First-principles data

With GGA-PBE, we obtain for ZrHf₂N₂ [R3̄m] (+1.2% biaxial strain in the (10-10) plane) a density of states within about 0.2 eV of the Fermi level of 0.383 states/eV per atom, an energy relative to the unstrained cell of 5.297 meV/atom and a mean in-plane stress, positive in tension of 5.010 GPa.
With SevenNet-0 (machine-learned potential), we obtain for Y₃NaS₃TeSe [P6̄] a formation energy of -1.4 eV per atom.